We ran PBE+U on SrAgCoF6 (Cc) and found that its magnetization M is 0.44 μ_B/atom.

We ran rev-vdW-DF2 on Al₃Ga₅Se₅S₃ (P3m1, No. 156) (+1.5% uniaxial strain along [1-100], other dimensions held) and found that its total energy per atom referenced to zero strain is 1.438 meV per atom and its uniaxial stress σ (positive in tension) is 1.413 GPa.

We ran SevenNet-0 (machine-learned potential) on HfScSrBaO₆ (F4̄3m, No. 216) and found that its V/N is 14.6 Å³/atom.

When BiIn₄S₃ (I4/mmm, No. 139) (at 6 GPa) is calculated with DFT-LDA, the average DOS within approximately ±0.2 eV of the Fermi level is 0.347 states/eV per atom.